Calculated properties

Compound; Symmetry; Method; Theoretical E_g^dir [eV]
TaNbO5; Cc; HSE06 hybrid DFT; 4.49
Mg5Te4Se; P3m1; HSE06 hybrid DFT; 2.71